Calculated properties

tetragonal SiO2 (110) (space group I-42d), O-terminated, with Si beneath
functional: DFT-r2SCAN
ESS − EV (filled surface states): 1.80 eV
surface LUMO depth below the bulk conduction band minimum: 0.24 eV
average surface stress (fxx + fyy)/2 (positive in tension): -0.2 N/m

YWB4 (space group Pbam), W vacancy, in the growth that favours it most
functional: r2SCAN with HSE06 band edges
remark: further charges may be stable
energy of formation for net charge -1 with the electron chemical potential at the VBM: 3.75 eV
energy of formation for net charge -2 with the electron chemical potential at the VBM: 3.85 eV
energy of formation for net charge -3 with the electron chemical potential at the VBM: 4.64 eV
energy of formation for net charge -4 with the electron chemical potential at the VBM: 5.67 eV

monoclinic WZnO4 (010) (space group C2/c), terminated by 2 O, with Zn beneath
functional: r2SCAN+rVV10
surface energy γ: 0.2 J/m^2

orthorhombic Os2CeB2 (010) (space group Fddd), B-terminated, with CeOs2 beneath
functional: DFT-r2SCAN
local moment on the cerium atoms nearest the surface: 0.98 μB